First-principles data

## La6IrTe2 (P-62m)
DFT-LDA results
remark: doubtful: it includes the strain energy of another functional's geometry
formation energy: -0.94 eV per atom

## monoclinic ordered La2Te0.75S2.25 (C2)
PET-OMat-S+D3(BJ) (machine-learned potential) results
formation energy: -2.02 eV per atom

## tetragonal AgY4La (P4/mmm)
MACE-MPA-0 (machine-learned potential) results
formation energy: -0.09 eV per atom

## BaVNiAsP (C2221)
GGA-PBEsol results
formation energy: -0.84 eV per atom

## orthorhombic BaTiO3 (barium titanium oxide) (C222_1)
optPBE-vdW results
remark: doubtful: it includes the strain energy of another functional's geometry
formation energy: -3.38 eV per atom
measured: BaTiO3 (P4mm): formation enthalpy -1659.8 kJ/mol, or -3.4405 eV/atom (298 K)

## trigonal ScBN2 (P3m1)
GGA-PBEsol results
formation energy: -0.80 eV per atom

## orthorhombic GaCu2Ni3 (Cmmm)
r2SCAN+rVV10 results
formation energy: -0.15 eV per atom

## trigonal BiZrHfSb (P-3m1)
r2SCAN meta-GGA results
formation energy: -0.50 eV per atom

## monoclinic ordered Mg0.25Zn0.75O (C2/m)
GGA-PBEsol results
formation energy: -1.77 eV per atom

## tetragonal RhCuRu4Ti6 (I4/mmm)
SOGGA results
formation energy: -0.62 eV per atom

## rhombohedral In4AgCu3Te8 (R3m)
PET-MAD-S 1.6 (machine-learned potential) results
formation energy: -0.33 eV per atom

## Hf2ZrNi3PdAs4 (Cm)
HSE06 hybrid DFT results
formation energy: -0.85 eV per atom

## CuPd5In2SnSb (Pm)
r2SCAN meta-GGA results
formation energy: -0.36 eV per atom

## orthorhombic PtPdSi2 (Pmn2_1)
HSE06 hybrid DFT results
formation energy: -0.74 eV per atom

## Nb2Mo2O11 (R-3m), sheet, 1 layer
MS2 results
remark: doubtful: it includes the strain energy of another functional's geometry
formation energy: -2.35 eV per atom

## tetragonal Al3FeMn2 (P4/mmm)
r2SCAN meta-GGA results
remark: doubtful: it includes the strain energy of another functional's geometry
formation energy: -0.23 eV per atom

## orthorhombic Rh5V3 (Amm2)
SevenNet-l3i5 (machine-learned potential) results
formation energy: -0.39 eV per atom

## MoCoP (Pnma)
GGA-PBEsol results
formation energy: -0.73 eV per atom

## Mg2SbPO6 (Cmcm)
MACE-MPA-0 (machine-learned potential) results
formation energy: -2.49 eV per atom

## orthorhombic PdYGe2 (Cmcm)
HSE06 hybrid DFT results
remark: doubtful: it includes the strain energy of another functional's geometry
formation energy: -0.85 eV per atom

## tetragonal W6Ta (I4/mmm)
r2SCAN meta-GGA results
formation energy: -0.06 eV per atom

## monoclinic ordered Cs0.5K0.5NaTe0.5Se0.5 (Pm)
HSE06 hybrid DFT results
formation energy: -1.15 eV per atom

## rhombohedral Al8LaCa3 (R3m)
GGA-PBEsol results
formation energy: -0.38 eV per atom

## tetragonal In2PdPtBa (P4/nmm)
HSE06 hybrid DFT results
remark: doubtful: it includes the strain energy of another functional's geometry
formation energy: -0.78 eV per atom

## CaAgAu3P2 (Amm2)
PET-MAD-S 1.6 (machine-learned potential) results
formation energy: -0.37 eV per atom

## HfTiNi2 (R-3m)
PET-OMat-S (machine-learned potential) results
formation energy: -0.40 eV per atom

## tetragonal Ga2Ir4SrGe4 (I-42m)
GGA-PBEsol results
formation energy: -0.53 eV per atom

## tetragonal Fe2Si (diiron silicide) (P4/mmm)
GGA-PBEsol results
formation energy: -0.41 eV per atom
measured: Fe2Si (phase not stated): formation enthalpy -77.9 kJ/mol

## trigonal ordered PtS0.6SeTe0.4 (P3m1)
optPBE-vdW results
formation energy: -0.35 eV per atom

## monoclinic K2CsHSe2O8 (Cm)
vdW-DF-cx results
formation energy: -1.29 eV per atom

## monoclinic BiCd2Ag3O6 (C2/m)
MACE-MPA-0 (machine-learned potential) results
formation energy: -0.83 eV per atom

## Hg2Mg3Se3Te2 (Cm)
PET-OMat-S (machine-learned potential) results
formation energy: -0.71 eV per atom